First-principles data

Compound & Space group & System & Method & Result \\
\hline
orthorhombic HfSiO$_{4}$ (hafnium(IV) silicate) & Cmmm & (010) facet, 9.8 Å thick layer & DFT (PBEsol) & average nearest-neighbor distance ⟨d$_{NN}$⟩ 1.853 angstrom; z$_{max}$ − z$_{min}$ of the slab's atomic positions 8.885 angstrom; minimum distance between any two atoms 1.727 angstrom \\
rhombohedral InGaNAs(11$\bar{2}$0) surface & R3m & 5.6 Å thick layer & DFT (PBE) & average nearest-neighbor distance ⟨d$_{NN}$⟩ 2.176 angstrom; z$_{max}$ − z$_{min}$ of the slab's atomic positions 4.820 angstrom; minimum distance between any two atoms 1.923 angstrom \\
MnP-type NiSi & Pnma & (100) surface, 10.3 Å film & DFT (PBE) & average nearest-neighbor distance ⟨d$_{NN}$⟩ 2.285 angstrom; z$_{max}$ − z$_{min}$ of the slab's atomic positions 9.346 angstrom; minimum distance between any two atoms 2.246 angstrom \\
orthorhombic Ge$_{2}$N$_{2}$O(110) surface & Cmc2$_{1}$ & 19.7 Å thick layer & r2SCAN meta-GGA & average nearest-neighbor distance ⟨d$_{NN}$⟩ 1.780 angstrom; z$_{max}$ − z$_{min}$ of the slab's atomic positions 18.09 angstrom; minimum distance between any two atoms 1.722 angstrom \\
rhombohedral Ta$_{2}$BP(11$\bar{2}$0) surface & R$\bar{3}$m & 10.0 Å thick layer & DFT (PBEsol) & average nearest-neighbor distance ⟨d$_{NN}$⟩ 2.279 angstrom; z$_{max}$ − z$_{min}$ of the slab's atomic positions 8.946 angstrom; minimum distance between any two atoms 2.155 angstrom \\
zinc-blende InP & F-43m & (110) surface, 16.9 Å film & DFT (PBE) & average nearest-neighbor distance ⟨d$_{NN}$⟩ 2.563 angstrom; z$_{max}$ − z$_{min}$ of the slab's atomic positions 15.21 angstrom; minimum distance between any two atoms 2.539 angstrom \\
MgCdS2 & P3m1 & (11-20) surface, 6.1 Å film & r2SCAN meta-GGA & average nearest-neighbor distance ⟨d$_{NN}$⟩ 2.421 angstrom; z$_{max}$ − z$_{min}$ of the slab's atomic positions 4.420 angstrom; minimum distance between any two atoms 2.373 angstrom \\
rhombohedral Sb$_{2}$SeTe$_{2}$ & R3m & free-standing 2D crystal, layer count 1 & PBE+D3(BJ) & average nearest-neighbor distance ⟨d$_{NN}$⟩ 2.947 angstrom; thickness between the outermost atoms 7.286 angstrom; a 4.159 angstrom \\